Simulation summary

crystal, symmetry, system, functional, remark, result
Ni12AgSn3, P4/mmm, -, PBEsol+DMFT, -, highest long-lived on-site d-electron moment in the paramagnetic (PM) phase 0.334 Bohr magnetons; largest instantaneous d-shell magnetic moment 1.024 Bohr magnetons
hexagonal WC, P-6m2, "Ru substituting for W, 1 in 18", r²SCAN, -, cell length a 2.910 angstrom; unit-cell edge length c 2.828 angstrom; average distance from the dopant site to its 6 nearest neighbors 2.197 angstrom; relative change in volume per atom -0.422 %
FeCo6Ni2, -, "thin film exposing the (001) face, roughly 10 angstroms thick, using the ordered phase's crystallographic axes, outermost cobalt atoms replaced by manganese", DFT-LDA, -, density of states N(E) averaged over approximately EF ± 0.2 eV 1.455 states/eV per atom; spin polarization near the Fermi level -28.97 %; largest local spin magnetic moment μ_spin 3.316 Bohr magnetons
Mo, -, "Rh_Mo defect, on 1 of 32 sublattice sites", r2SCAN+SOC, -, density of states N(E) averaged over approximately EF ± 0.4 eV 0.670 states/eV per atom
CsKSnF6, P3m1, -, GW (G0W0@PBE), -, calculated bandgap energy 9.32 eV
Pd4Ag3(001) surface, I4/mmm, 14.0-Å-thick slab, GGA-PBEsol, -, density of states N(E) averaged over approximately EF ± 0.2 eV 0.972 states/eV per atom
Ti4AuAsN2, P-6m2, -, r2SCAN+SOC, -, density of states N(E) averaged over approximately EF ± 0.4 eV 0.465 states/eV per atom
Zr2Pd9Cu, P4/mmm, "V_Pd^{×} defect (site 4 of 4), 24-atom supercell, referenced to the pure elements", GGA-PBEsol, -, formation energy 1.86 eV
Zr4Ni7Ge6, Im-3m, -, HSE12s, -, density of states N(E) averaged over approximately EF ± 0.4 eV 0.617 states/eV per atom
PdAl2(110) surface, Fm-3m, 10.4-Å-thick slab, r²SCAN, -, E_vac − EF 4.54 eV
ScNiCu, Cmcm, -, HSE, -, calculated bandgap energy 0.00 eV
Al2Ga3P2As3, Cm, -, GFN1-xTB (tight binding), -, atomic volume 22.6 Å3/atom
W2Fe3P(10-10) surface, P63/mmc, 8.2-Å-thick slab, r²SCAN, -, E_vac − EF 4.73 eV
HfSn2S4Se2, C2/m, "two-dimensional crystal, 3-layer slab", HSE06+D3(BJ), -, "calculated direct gap Eg,dir 1.545 eV; hole effective mass (harmonic mean over directions) 0.258 m_e"
In3Ga2Al3P8, Pm, "Tl_In defect (site 2 of 3), dopant: Tl, 16.7%", DD-r2SCANH, -, calculated width of the largest electronic gap close to EF 2.072 eV; calculated energy of the lowest unoccupied state relative to the highest occupied state 2.072 eV
BaAu4As2, C2/m, -, r2SCAN+SOC, -, density of states N(E) averaged over approximately EF ± 0.2 eV 0.239 states/eV per atom
Pd6NiAl2, -, "(001) film, about 12 Å thick ({110} on the underlying tetragonal axes), with In for the outermost Al", vdW-DF-cx, -, density of states N(E) averaged over approximately EF ± 0.2 eV 0.628 states/eV per atom
TiTa6Nb2, P-3m1, "(11-20) surface, 4.6 Å film", HSEsol, doubtful: it includes the strain energy of another functional's geometry, surface formation energy 2.64 J m⁻²
ScFe6Ge4, R-3m, "(0001) surface, 6.5 Å film", vdW-DF2, not the ground state, density of states N(E) averaged over approximately EF ± 0.2 eV 1.168 states/eV per atom; spin polarization near the Fermi level -7.22 %; largest local spin magnetic moment μ_spin 2.137 Bohr magnetons
BaAu2AlSn, P4/nmm, "V_Al^{×} defect, 30-atom supercell, referenced to the pure elements", HSE, doubtful: it includes the strain energy of another functional's geometry, formation energy 1.11 eV
AuAg6Zn2, -, "thin film exposing the (110) face, roughly 11 angstroms thick, using the ordered phase's crystallographic axes, outermost silver atoms replaced by copper", DFT-LDA, "doubtful: the cells may differ in a second way, such as a distortion that only some of them made, so their differences needn't come from the stated change", E_vac − EF 4.86 eV
Ba4SbSe2Br, I4/mmm, "P substituting for Se, 1 in 8", optB88-vdW, -, substitution energy E_sub 2.68 eV
Ti3Au3Zn3AlGa2, P-1, -, r²SCAN, -, E_f -0.39 eV/atom
Ca2MgRh2, P4/mbm, -, GGA-PBEsol, without LO-TO splitting, highest phonon wavenumber at q = 0 (without LO–TO splitting) 274 cm⁻¹